With HSE06, we obtain for the (H_i + La_Hf) complex in monoclinic HfO2 in P21/c (charge -1, spin 1/2, about C1 symmetry, nucleus: Hf with 7 O at 2.03 to 2.26 Å and 1 H at 2.37 Å, with the most spin) (remark: hardly checked against measurements for such a metal; this charge is never the stable one; the orbital term is left out, and may be large; the isotropic part lacks core polarization) a principal ¹⁷⁷Hf hyperfine value (smallest in size) of -5.39 MHz, a principal ¹⁷⁷Hf hyperfine value (middle in size) of -23.1 MHz and a principal ¹⁷⁷Hf hyperfine value (largest in size) of -32.1 MHz.